{"formula": "bare noncrystalline HfO2", "case": "reaction [C6H5N]H* + HfCl4 → [C6H5N]HfCl3* + HCl at a full inhibitor layer of aniline (bound by aniline → C6H6N* + H*; 1.7 per nm²), less one molecule per cell,, A = 1.19 nm² per cell", "xc": "optB88-vdW//r2SCAN+rVV10", "remark": "not checked against measurements; one patch of a glass that a learned potential made; the reference layer relaxed to a lower form", "ΔE, separated reactants → separated products [eV]": -1.11}
{"formula": "clean TiN(100)", "case": "full inhibitor layer of 2,2,6,6-tetramethyl-3,5-heptanedione (enol) (bound by Hthd → C11H19O2* + ½ H2), supercell area 1.78 nm², surface density 1.7 molecules per nm²", "xc": "rev-vdW-DF2//r2SCAN+rVV10", "remark": "r2SCAN+rVV10 missed its lab check on layers' densities and losses", "mean reaction energy per molecule [eV]": -2.23}
{"formula": "a-SiO2 (4.1 OH/nm²)", "case": "reaction [C2F3O2]* + HfCp(NMe2)3 → NMe2* + [C2F3O2]Hf(C5H5)(NMe2)2 (HfCp(NMe2)3 = (cyclopentadienyl)tris(dimethylamido)hafnium) at a full inhibitor layer of CF3COOH (bound by CF3COOH + OH* → C2O2F3* + H2O; 3.4 per nm²), less one molecule per cell,, A = 1.45 nm² per cell", "xc": "rev-vdW-DF2//r2SCAN+rVV10", "remark": "not checked against measurements; one patch of a glass that a learned potential made; the slab has a lower form", "ETS − E(separated reactants) [eV]": 0.96, "activation energy from the adsorbed state [eV]": 1.62, "reaction energy before product desorption, relative to the separated reactants [eV]": -1.30, "ΔE, separated reactants → separated products [eV]": -0.85}
{"formula": "bare W(110)", "case": "reaction Mo(NtBu)2(NMe2)2 → Mo(NtBu)(NMe2)2* + NtBu* (Mo(NtBu)2(NMe2)2 = bis(tert-butylimido)bis(dimethylamido)molybdenum) at a full inhibitor layer of aniline (bound by aniline → C6H6N* + ½ H2; 2.7 per nm²), less one molecule per cell,, 1.48 nm² cell, gas at 10 Pa", "xc": "transition-state theory on r2SCAN+rVV10", "remark": "not checked against measurements; from a constrained structure, not a true saddle; with estimated vibrations", "log10 of net reaction events per site per second at 150 °C, disregarding competing reactions": -19.8, "log10 of net reaction events per site per second at 250 °C, disregarding competing reactions": -17.3, "log10 of net reaction events per site per second at 350 °C, disregarding competing reactions": -15.6}
{"formula": "Cu (111), bare", "case": "triisobutylaluminium adsorbed on a full inhibitor layer of aniline (bound by aniline → C6H6N* + ½ H2; 5.4 per nm²), A = 1.48 nm² per cell", "xc": "optB88-vdW//r2SCAN+rVV10", "remark": "not checked against measurements", "adsorption energy for molecular (undissociated) adsorption, negative if favourable [eV]": -0.94}
{"formula": "(2×1) oxygen-covered Mo(110) surface (½ ML in threefold sites)", "case": "reaction HfCl4 → HfCl3* + Cl* at a full inhibitor layer of aniline (bound by aniline → C6H6N* + ½ H2; 3.9 per nm²), less one molecule per cell,, A = 1.82 nm² per cell", "xc": "optB88-vdW//r2SCAN+rVV10", "remark": "not checked against measurements; the top may be a constrained point on the way into the layer", "ETS − E(separated reactants) [eV]": -0.31}
{"formula": "bare Ru(0001)", "case": "reaction Ni(dmap)2 → Ni(dmap)* + dmap* (Ni(dmap)2 = bis(1-dimethylamino-2-propoxo)nickel), 1.57 nm² cell", "xc": "RPBE//r2SCAN+rVV10", "remark": "not checked against measurements", "energy change from isolated reactants to adsorbed products, surface annealed [eV]": -0.73}
{"formula": "a-Al2O3 (7.2 OH/nm²)", "case": "MoCl5 adsorbed on a full inhibitor layer of (dimethylamino)dimethyl(3,3,3-trifluoropropyl)silane (bound by SiMe2(C2H4CF3)(NMe2) + H* → SiC5H10F3* + C2H7N; 1.8 per nm²), 1.11 nm² surface unit cell, gas-phase pressure of 10 Pa", "xc": "transition-state theory on HSE06-D3(BJ)//r2SCAN+rVV10", "remark": "not checked against measurements; one patch of a glass that a learned potential made; the slab has a lower form; with estimated vibrations", "log10 of the equilibrium fractional coverage by the intact molecule at 400 °C, ignoring reactions": -9.0}